Simulation summary

Task: estimate the DD-RSH-CAM result for V_{Se} in rhombohedral Mg₄Se₅Zn in R3m (site 3a at 0 0 0.75).
Answer: ε(2+/0) − E_v 2.44 eV, E_c − ε(2+/0) 1.56 eV, acceptor ionization energy (0/−) 3.98 eV and E_c − ε(0/−) 0.02 eV

Task: estimate the r²SCAN with HSE06 band edges result for S_{F} in tetragonal F₄La₂S₂Sr in I4/mmm.
Answer: acceptor ionization energy (0/−) 1.26 eV and E_c − ε(0/−) 1.49 eV

Q: What does HSE06 give for Bi_{Pb} in trigonal BBrO₃Pb₂ in P321?
A: The ε(+/−) − E_v is 3.19 eV and the E_c − ε(+/−) is 1.09 eV.

Task: estimate the r²SCAN+rVV10 with HSE06 band edges result for Ga vacancy in LaGaTe2 in P21/m.
Answer: acceptor ionization energy (0/−) 0.01 eV and E_c − ε(0/−) 1.52 eV

Q: What does DD-RSH-CAM give for interstitial Y in orthorhombic Y2W3O12 in Pbcn?
A: The ε(3+/2+) − E_v is 4.77 eV and the E_c − ε(3+/2+) is 4.17 eV.

Q: What does r²SCAN with HSE06 band edges give for Cl_{S} in orthorhombic S₃Sc₂ in Fddd (site 16e at 0.37 0.12 0.12) (remark: further charges may be stable)?
A: The ε(+/0) − E_v is 1.97 eV and the donor ionization energy (+/0) is 0.02 eV.

Q: What does HSE06 give for N_{O} in alpha-BLi₃O₃ (site 4e at 0.14 0.17 0.72)?
A: The acceptor ionization energy (0/−) is 3.19 eV and the E_c − ε(0/−) is 4.08 eV.

Task: estimate the HSE06 result for Se_{Cd} in orthorhombic Cd₃S₂Se in Fdd2 (site 16b at 0.01 0.08 0.5).
Answer: ε(2+/+) − E_v 0.36 eV, E_c − ε(2+/+) 1.53 eV, ε(+/0) − E_v 0.59 eV and donor ionization energy (+/0) 1.30 eV